Computed values

[optB88-vdW] Sn₂S₃Se (P3m1), biaxially strained by +1% in the (0001) plane: m_e* = 0.36 m0